Simulation summary

Within r2SCAN+D3(BJ)-ATM, monoclinic Cs3K9In2As6 [Pm] (remark: doubtful: it includes the strain energy of another functional's geometry) is found to have an energy of formation of -0.6 eV per atom.
Within DFT-LDA, a neutral Ge vacancy (site 1 of 2) in Ge5SiN8 [I-4] (28-atom cell, from the pure elements) (remark: doubtful: it includes the strain energy of another functional's geometry) is found to have a defect formation energy of 8.7 eV.
As substituting for Si (site 1 of 5) in Co2Ni2Si7Ge [Fmm2] (1 in 14) was studied in DFT (PBE), where its substitution energy equals 0.8 eV.
the tetragonal In2GaSb3(1 0 0) surface [I-4m2] (9.2 Å slab) was studied in DFT (PBE), where its surface energy equals 0.4 J/m².